## TaCo3 (Pmmn)
r2SCAN meta-GGA results
D(E) averaged from about 0.2 eV below to about 0.2 eV above E_F: 0.719 states/eV per atom
degree of spin polarisation around E_F: -50.72 %
highest spin moment of any atom: 1.498 μB

## Au3BiTe4 (gold bismuth telluride) (#12)
TM results
D(E) averaged from about 0.2 eV below to about 0.2 eV above E_F: 0.326 states/eV per atom

## ZrMoSi6 (P4/mmm), on the lattice of ZrMoAl6
HISS results
D(E) averaged from about 0.2 eV below to about 0.2 eV above E_F: 0.501 states/eV per atom
degree of spin polarisation around E_F: 14.59 %
highest spin moment of any atom: 0.981 μB

## LaCuGe3 (lanthanum copper germanide) (#107)
DFT (PBEsol) results
D(E) averaged from about 0.2 eV below to about 0.2 eV above E_F: 0.356 states/eV per atom
isotropically averaged Drude plasma energy: 5.692 eV
ω_p (basal plane): 6.673 eV
c-axis Drude plasma frequency: 2.853 eV
directionally averaged resistivity–mean free path product: 13.40 10⁻¹⁶ Ω m²
in-plane ρλ product: 10.04 10⁻¹⁶ Ω m²

## Mo3S4Se2 (#156)
r2SCAN meta-GGA results
D(E) averaged from about 0.2 eV below to about 0.2 eV above E_F: 0.436 states/eV per atom

## In2AlGaSe4 (indium aluminum gallium selenide) (#121)
DFT-LDA results
D(E) averaged from about 0.2 eV below to about 0.2 eV above E_F: 0.061 states/eV per atom

## L12 Rh3Zr, +3.6% biaxial strain in the (111) plane
DFT-LDA results
D(E) averaged from about 0.2 eV below to about 0.2 eV above E_F: 0.950 states/eV per atom
average Fermi velocity: 4.125 10⁵ m/s
energy difference ΔE with respect to the unstrained lattice: 54.91 meV/atom
⟨σ_∥⟩ (tension positive): 15.45 GPa

## HfWCu4 (F-43m), on the lattice of HfWZn4
DFT-LDA results
D(E) averaged from about 0.2 eV below to about 0.2 eV above E_F: 1.425 states/eV per atom
highest spin moment of any atom: 0.001 μB

## InB3Sb2As2 (#38)
PBEsol+D3(BJ) results
D(E) averaged from about 0.2 eV below to about 0.2 eV above E_F: 0.187 states/eV per atom

## SrAl2Zn2Ga2 intermetallic (#166), on the lattice of SrMg2Zn2Ga2
optB88-vdW results
D(E) averaged from about 0.2 eV below to about 0.2 eV above E_F: 0.337 states/eV per atom

## CuAl7 intermetallic (#47)
HSE12s results
remark: doubtful
D(E) averaged from about 0.2 eV below to about 0.2 eV above E_F: 0.294 states/eV per atom

## MoPd3 intermetallic (#194)
HSE12s results
D(E) averaged from about 0.2 eV below to about 0.2 eV above E_F: 0.644 states/eV per atom
G_VRH: 79.92 GPa
Young's modulus (Voigt–Reuss–Hill average): 214.9 GPa
second-order elastic constant C11: 356.2 GPa
second-order elastic constant C12: 209.3 GPa
second-order elastic constant C13: 137.4 GPa

## Mg5Li intermetallic (#189), on the lattice of Mg5Zn
HSE06 hybrid DFT results
D(E) averaged from about 0.2 eV below to about 0.2 eV above E_F: 0.290 states/eV per atom

## InPbTe (indium lead telluride) (#166)
TASK results
D(E) averaged from about 0.2 eV below to about 0.2 eV above E_F: 0.142 states/eV per atom

## HfAl5 intermetallic (#65), +2% uniaxial strain along [001]
TPSS results
D(E) averaged from about 0.2 eV below to about 0.2 eV above E_F: 0.547 states/eV per atom
energy difference ΔE with respect to the unstrained lattice: 1.741 meV/atom
axial stress under uniaxial loading (tensile positive): 1.919 GPa

## MgTaIr2 (P4/mmm)
DFT-LDA results
D(E) averaged from about 0.2 eV below to about 0.2 eV above E_F: 0.574 states/eV per atom
average Fermi velocity: 5.871 10⁵ m/s